Calculated properties

| Formula | Symmetry | Case | Theory | Result |
|---|---|---|---|---|
| bcc In | - | - | HSE03 | density of states within about 0.2 eV of the Fermi level 0.455 states/eV per atom; mean Fermi velocity 15.29 10⁵ m/s; elastic constant C11 36.94 GPa; elastic constant C12 37.87 GPa; elastic constant C44 9.18 GPa |
| CaCu | Pm$\bar{3}$m | - | LDA | density of states within about 0.2 eV of the Fermi level 0.686 states/eV per atom; mean Fermi velocity 6.377 10⁵ m/s |
| Ni$_{7}$GaAs$_{2}$ | I4/mmm | +1% biaxial strain in the (001) plane | r2SCAN | volume 12 Å³/atom |
| TaWPtS6 | Cm | - | r2SCAN+D3(BJ) | energy of formation -0.8 eV/atom |
| Ga$_{3}$TiSn$_{2}$N$_{2}$ | P3m1 | - | r2SCAN | energy of formation -0.2 eV/atom |
| ZnAl$_{4}$P$_{4}$S | R3m | - | MVS | mean electron mass 0.35 m_e |
| orthorhombic Ta$_{3}$N$_{5}$ | - | - | LDA | calculated band gap 1.1 eV |
| C$_{6}$H$_{8}$As$_{2}$ | P2$_{1}$/c | at 8 GPa | r2SCAN+D3(BJ) | mean electron mass 0.53 m_e |